Simulation summary

| formula | symmetry | theory | result |
|---|---|---|---|
| intermetallic Fe3Ni7 | C2/m | r²SCAN | 46 component of the elastic stiffness tensor in Voigt notation -1.3 GPa |
| ordered ZnTe0.8Se0.2 | P3m1 | r²SCAN+rVV10 | 11 component of the elastic stiffness tensor in Voigt notation 89.8 GPa; 12 component of the elastic stiffness tensor in Voigt notation 40.4 GPa; 13 component of the elastic stiffness tensor in Voigt notation 29.7 GPa; 33 component of the elastic stiffness tensor in Voigt notation 109 GPa; 44 component of the elastic stiffness tensor in Voigt notation 20.7 GPa; 14 component of the elastic stiffness tensor in Voigt notation 0.3 GPa |
| intermetallic Sc5TaCo6 | Immm | r²SCAN | 11 component of the elastic stiffness tensor in Voigt notation 223 GPa; 12 component of the elastic stiffness tensor in Voigt notation 64.2 GPa; 13 component of the elastic stiffness tensor in Voigt notation 75.7 GPa; 22 component of the elastic stiffness tensor in Voigt notation 230 GPa; 23 component of the elastic stiffness tensor in Voigt notation 67.3 GPa; 33 component of the elastic stiffness tensor in Voigt notation 216 GPa |
| C18H12CuIN6S2 | P-1 | r²SCAN+rVV10 | 24 component of the elastic stiffness tensor in Voigt notation -8.0 GPa; 25 component of the elastic stiffness tensor in Voigt notation -2.1 GPa; 26 component of the elastic stiffness tensor in Voigt notation 1.9 GPa; 34 component of the elastic stiffness tensor in Voigt notation -9.1 GPa; 35 component of the elastic stiffness tensor in Voigt notation -5.9 GPa; 36 component of the elastic stiffness tensor in Voigt notation 1.7 GPa |
| Mg3Ir2ZnSi2 | P3m1 | r²SCAN | 11 component of the elastic stiffness tensor in Voigt notation 286 GPa; 12 component of the elastic stiffness tensor in Voigt notation 136 GPa; 13 component of the elastic stiffness tensor in Voigt notation 48.5 GPa; 33 component of the elastic stiffness tensor in Voigt notation 173 GPa; 44 component of the elastic stiffness tensor in Voigt notation 72.8 GPa; 14 component of the elastic stiffness tensor in Voigt notation -5.0 GPa |
| intermetallic SrCa2Ag2 | P4/mbm | r²SCAN | 11 component of the elastic stiffness tensor in Voigt notation 44.2 GPa; 12 component of the elastic stiffness tensor in Voigt notation 22.7 GPa; 13 component of the elastic stiffness tensor in Voigt notation 25.3 GPa; 33 component of the elastic stiffness tensor in Voigt notation 36.6 GPa; 44 component of the elastic stiffness tensor in Voigt notation 15.4 GPa; 66 component of the elastic stiffness tensor in Voigt notation 9.1 GPa |
| intermetallic NiIrCuGa | F-43m | r²SCAN | 11 component of the elastic stiffness tensor in Voigt notation 250 GPa; 12 component of the elastic stiffness tensor in Voigt notation 204 GPa; 44 component of the elastic stiffness tensor in Voigt notation 115 GPa |
| KS4SiY | P2_1 | r²SCAN | 46 component of the elastic stiffness tensor in Voigt notation -0.3 GPa |